Calculations on Y2ZnAl in P4/mmm with r2SCAN (remark: doubtful: two programs disagree under PBEsol) yield an electron-phonon coupling parameter of 0.322.